{"compound": "intermetallic Hf3TaRu2", "space_group": "No. 123", "system": "neutral ruthenium on the tantalum site, cell size N_atoms = 24", "method": "PBEsol", "density of electronic states g(E) within roughly 0.4 eV on either side of the Fermi level [states/eV per atom]": 0.638}
{"compound": "barium iron bismuth oxide (Ba4FeBi3O12)", "space_group": "No. 229", "method": "HSE06", "remark": "doubtful", "density of electronic states g(E) within roughly 0.4 eV on either side of the Fermi level [states/eV per atom]": 0.091, "spin polarization ratio near the Fermi energy [%]": -23.38}
{"compound": "Zr2NbCN2", "space_group": "No. 139", "system": "neutral vacancy on the niobium sublattice, cell size N_atoms = 30", "method": "HSE06", "density of electronic states g(E) within roughly 0.4 eV on either side of the Fermi level [states/eV per atom]": 0.168}
{"compound": "intermetallic MgYCu2", "space_group": "No. 225", "system": "palladium on the copper site, 6.25% Pd doping", "method": "PBEsol", "density of electronic states g(E) within roughly 0.4 eV on either side of the Fermi level [states/eV per atom]": 0.636}
{"compound": "intermetallic PdAu9Ag2", "space_group": "No. 123", "system": "platinum on the gold site (site 3 of 4), 1 out of 36", "method": "LDA", "density of electronic states g(E) within roughly 0.4 eV on either side of the Fermi level [states/eV per atom]": 0.301}
{"compound": "calcium platinum aluminum silicide (Ca2Pt3AlSi4)", "space_group": "No. 21", "system": "nickel on the platinum site (4-fold site), 1 out of 9", "method": "SG4", "density of electronic states g(E) within roughly 0.4 eV on either side of the Fermi level [states/eV per atom]": 0.369}
{"compound": "barium ytterbium nickel oxide (BaYb2NiO5)", "space_group": "No. 71", "method": "PBEsol+SOC", "remark": "doubtful: the run may have ended in a false, metastable or unconverged electronic or spin state; 4f moments left out", "density of electronic states g(E) within roughly 0.4 eV on either side of the Fermi level [states/eV per atom]": 0.256, "maximum spin magnetic moment on a single atom [Bohr magnetons]": 0.974, "largest single-atom μ_orb (magnitude) [Bohr magnetons]": 0.076}
{"compound": "In4N3As", "space_group": "No. 8", "system": "silicon on the indium site (next to 4 N), 1 out of 16", "method": "rev-vdW-DF2", "density of electronic states g(E) within roughly 0.4 eV on either side of the Fermi level [states/eV per atom]": 0.137}